We ran DFT-r2SCAN on the 4H polytype of SiC (P6₃mc) in which nitrogen occupies 0.781% of the silicon sites (3.8×10²⁰ dopants per cm³) (charge-neutral periodic doping, quasicubic site bonded to 4 carbon atoms, cell fixed to the undoped r2SCAN lattice, dopant site symmetry m, no spin-orbit interaction) (remark: not checked against measurements; another form is close in energy, and other methods may prefer it) and found that its scattering potential of the dopant for conduction electrons (product of cell volume and r.m.s. matrix element, wave vector change 1.18 Å⁻¹, 0.00 eV from the band edge) is 51 eV Å³.

We ran HSE06 on r2SCAN geometries on R3m InGaZnO₄ with 11.1% of the Zn atoms replaced by Ge (1.4×10²¹ cm⁻³) (crystalline, Ga and Zn in distinct layers, ordered neutral dopants, lattice constants fixed at pristine r2SCAN values, dopant site symmetry m, SOC neglected) (remark: not checked against measurements) and found that its scattering potential of the dopant for conduction electrons (product of cell volume and r.m.s. matrix element, wave vector change 0.73 Å⁻¹, 1.51 eV from the band edge) is 81 eV Å³.

When P42/mnm SnO₂ containing 5.7×10²⁰ P atoms/cm³ in place of 2.08% of the Sn atoms (without spin-orbit coupling, periodic arrangement of neutral dopant atoms, undoped bulk r2SCAN cell dimensions) is calculated with DFT-r2SCAN (remark: not checked against measurements), the scattering potential of the dopant for conduction electrons (product of cell volume and r.m.s. matrix element, wave vector change 0.57 Å⁻¹, 1.07 eV from the band edge) is 36 eV Å³.

When wurtzite CdS (P63mc) with I on 2.78% of the S sites (5.5×10²⁰ cm⁻³) (periodic array of neutral dopants, at the undoped r2SCAN+rVV10 lattice, no spin-orbit coupling) is calculated with LAK on r2SCAN geometries (remark: not checked against measurements), the scattering potential of the dopant for conduction electrons (product of cell volume and r.m.s. matrix element, wave vector change 0.47 Å⁻¹, 0.85 eV from the band edge) is 41 eV Å³.

We ran TASK on r2SCAN geometries on Zn₂SnO₄ (P₄₁₂₂) doped with 1.5×10^21 cm^-3 Si on Zn sites (6.25% substitution) (periodic neutral impurity centers of point group 2, first coordination shell of 4 O, pristine r2SCAN lattice vectors, non-SOC calculation) (remark: not checked against measurements; another form is close in energy, and other methods may prefer it) and found that its scattering potential of the dopant for conduction electrons (product of cell volume and r.m.s. matrix element, wave vector change 0.81 Å⁻¹, 1.69 eV from the band edge) is 9 eV Å³.

When InAs (F-43m) at a substitutional B doping level of 2.8×10²⁰ cm⁻³ (In-site dopant fraction x = 1.56%) (periodic doping, neutral charge state, lattice vectors held at pristine r2SCAN+rVV10 values, SOC off) is calculated with DFT-r2SCAN (remark: not checked against measurements), the scattering potential of the dopant for conduction electrons (product of cell volume and r.m.s. matrix element, wave vector change 0.45 Å⁻¹, 1.25 eV from the band edge) is 200 eV Å³.

When Si-doped cubic SrTiO₃ (Pm-3m) with 6.25% of the Ti sites substituted (1.0×10²¹ cm⁻³) (without spin-orbit coupling, periodic arrangement of neutral dopant atoms, undoped bulk r2SCAN cell dimensions) is calculated with HSE06 on r2SCAN geometries (remark: not checked against measurements), the scattering potential of the dopant for conduction electrons (product of cell volume and r.m.s. matrix element, wave vector change 0.80 Å⁻¹, 0.09 eV from the band edge) is 60 eV Å³.

We ran DFT-r2SCAN on α-Ga₂O₃ (R-3c) doped with Nb on 6.25% of the Ga sites (2.6×10²¹ cm⁻³) (without spin-orbit coupling, periodic arrangement of neutral dopant atoms, undoped bulk r2SCAN cell dimensions) (remark: not checked against measurements; dopant states pin the Fermi level, so the carrier count is an estimate) and found that its scattering potential of the dopant for conduction electrons (product of cell volume and r.m.s. matrix element, wave vector change 0.86 Å⁻¹, 1.91 eV from the band edge) is 16 eV Å³.